[PBE] monoclinic Li2ZrO3 [C2/c], +1% biaxial strain in the (001) plane: energy relative to the unstrained structure = 1.268 meV atom⁻¹, mean biaxial stress (tension positive) = 1.995 GPa
[MACE-MPA-0 (machine-learned potential)] As2 La1 Ru3 [P6/mmm], ε_biax = -1.6% in the (0001) plane: energy relative to the unstrained structure = 7.495 meV atom⁻¹, mean biaxial stress (tension positive) = -4.284 GPa
[PBE+D4] Al1 As1 In2 Sb2 [Imm2], ε_biax = +2.4% in the (100) plane: energy relative to the unstrained structure = 10.28 meV atom⁻¹, mean biaxial stress (tension positive) = 2.212 GPa
[PBE] Ge2 Se3 Sn1 [P-3m1], +1% biaxial (0001) strain at constant perpendicular cell length: energy relative to the unstrained structure = 1.713 meV atom⁻¹, mean biaxial stress (tension positive) = 1.199 GPa
[SevenNet-0 (machine-learned potential)] Co2B (dicobalt boride) [I4/mcm], +3% biaxial (001) strain at constant perpendicular cell length: energy relative to the unstrained structure = 26.18 meV atom⁻¹, mean biaxial stress (tension positive) = 15.18 GPa
[PBEsol] As2 Ca1 Ga1 Li1 [P3m1], ε_biax = -1.2% in the (0001) plane: energy relative to the unstrained structure = 2.411 meV atom⁻¹, mean biaxial stress (tension positive) = -1.451 GPa
[PET-OMAD-S (machine-learned potential)] rutile iridium(IV) oxide, uniaxial [001] strain of +1%: energy relative to the unstrained structure = 1.749 meV atom⁻¹, uniaxial stress σ (positive in tension) = 5.096 GPa
[r2SCAN] Al2 Rh1 Ru3 Ti2 [P4/mmm], +2% biaxial (001) strain at constant perpendicular cell length (remark: doubtful): energy relative to the unstrained structure = 16.43 meV atom⁻¹